crystal  symmetry  system  theory  remark  result
Ca₆ZnGa  I4/mmm, tetragonal  neutral point defect V(Zn), supercell of 32 atoms  optB88-vdW  -  density of states within about 0.4 eV of the Fermi level 0.909 states/eV per atom
In₃GaAl₂Sb₆  P2, monoclinic  point defect Hg(In) (site 1 of 2), 1/6 substitution  r2SCAN  -  substitution energy 1.03 eV
ZrNbV₄  F4̄3m, cubic  point defect Ta(V), 1/16 substitution  PET-OMat-S (machine-learned potential)  -  substitution energy 0.18 eV
V₁₀Si₆C  P3̄1m, trigonal  neutral point defect C(Si), supercell of 34 atoms  HSE06  -  density of states within about 0.4 eV of the Fermi level 0.466 states/eV per atom
ZrMoN2  P31m  -  r2SCAN  -  lattice constant a 5.261 Å; lattice constant c 5.858 Å; density 7.634 g/cm³; mean distance to the nearest neighbour 2.100 Å; shortest distance between two atoms 2.014 Å
As₃Se₄  R3̄m, rhombohedral  2D form, 1 layer thick  PET-OMAD-S (machine-learned potential)  doubtful: it includes the strain energy of another functional's geometry  energy of formation -0.04 eV per atom
Pt5AlSn  P4/mmm  neutral Sn-on-Pt antisite (12-fold site), 28-atom cell, from the pure elements  PET-OMat-S (machine-learned potential)  -  defect formation energy 0.39 eV
Ti₂PdZn  I4/mmm, tetragonal  point defect Zr(Ti), 1/18 substitution  SOGGA  -  density of states within about 0.4 eV of the Fermi level 1.081 states/eV per atom